Calculated properties

KAgGe2H6 (space group Pm)
functional: r2SCAN+rVV10
theoretical band gap: 2.00 eV

Y<sub>2</sub>HgAl (space group P4/mmm)
functional: DFT-LDA
formation energy per atom: -0.55 eV/atom

Cr<sub>2</sub>Co<sub>3</sub>Cu (space group P4/mmm)
functional: DFT (PBEsol)
volume: 10.5 Å3/atom

Cs<sub>2</sub>Li<sub>2</sub>RhO<sub>4</sub> (space group Immm)
functional: DFT (PBEsol)
volume: 15.7 Å3/atom

CsMg<sub>2</sub>Cd<sub>2</sub>As<sub>3</sub> (space group Pmmm)
functional: rSCAN
theoretical direct gap E<sub>g</sub>,dir: 1.018 eV

Nb<sub>5</sub>Mo<sub>4</sub>Co (space group P4/mmm)
functional: DFT-LDA
R(589 nm): 61.34 %
RI at 589 nm: 3.155
optical constant k at λ = 589 nm: 3.922
RI at 193 nm: 0.819
optical constant k at λ = 193 nm: 2.937

Al3GaInO8 (space group Cm, no. 8)
functional: r2SCAN meta-GGA
volume: 10.3 Å3/atom

La<sub>5</sub>V<sub>2</sub>O<sub>12</sub> (space group C2/m), AFM, alternating (110) planes
functional: HSE06 hybrid DFT
theoretical band gap: 2.68 eV

CuBi<sub>2</sub>O<sub>6</sub> (space group C2)
functional: r2SCAN meta-GGA
average distance from the Cu site to its 4 nearest neighbors: 1.889 Å

double perovskite Sr<sub>2</sub>AlNbO<sub>6</sub>, (111) in-plane biaxial strain of +2.25%, no out-of-plane cell relaxation
functional: HISS
theoretical direct gap E<sub>g</sub>,dir: 5.243 eV
total energy per atom referenced to zero strain: 16.83 meV/atom
average in-plane normal stress (+ tensile, − compressive): 9.836 GPa

C<sub>4</sub>H<sub>12</sub>Br<sub>4</sub>FeP (space group F-43m), pressure: 2 GPa
functional: LDA+U
largest single-site spin moment (m<sub>max</sub>): 4.001 μB

α-WC, uniaxial strain ∥ [11-20]: +3%, transverse dimensions constant
functional: DFT (PBEsol)
electronic DOS in a window of about ±0.2 eV centered on the Fermi energy: 0.155 states/eV per atom
Fermi velocity averaged over the Fermi surface: 5.184 10⁵ m/s
total energy per atom referenced to zero strain: 19.18 meV/atom
σ (uniaxial, tension positive): 19.54 GPa

Hf4NiGaN2 (space group P-6m2)
functional: RPA@r2SCAN
formation energy per atom: -1.03 eV/atom

CaLaSn<sub>4</sub> (space group F-43m)
functional: MACE-MPA-0 (machine-learned potential)
remark: without LO-TO splitting
highest Γ-point phonon frequency: 134 cm^-1

B<sub>5</sub>N<sub>3</sub>As<sub>2</sub> (space group Cm)
functional: DFT (PBEsol)
formation energy per atom: -0.27 eV/atom

C14 YOs<sub>2</sub> (space group P6<sub>3</sub>/mmc), (0001)-plane biaxial strain: +2.4%
functional: r2SCAN meta-GGA
remark: doubtful
total energy per atom referenced to zero strain: 14.22 meV/atom